compound; space group; theory; result
MgPt3O8; R-3m, #166; r2SCAN+D3(BJ); "cell parameter a 6.173 angstrom; length of lattice vector c 12.74 angstrom; density ρ 8.738 g cm⁻³; avg. NN distance rNN 1.994 angstrom; mean layer spacing 4.247 angstrom"
Ga5Al2Sb7; I-4m2; SevenNet-0 (machine-learned potential); bulk modulus 43 GPa